rutile tin dioxide [P4₂/mnm], copper on the tin site, charge 0, spin 3/2, about C2v symmetry, nucleus: Sn with 6 O at 2.02 to 2.22 Å, 3.92 Å from the atom with the most spin, mean of 2 alike; DD-PBE0 on HSE06 geometries (remark: the ground state is unsure; the isotropic part lacks core polarization); isotropic ¹¹⁹Sn hyperfine coupling a: 41.4 MHz; axial ¹¹⁹Sn hyperfine coupling b (A∥ = a + 2b): 1.56 MHz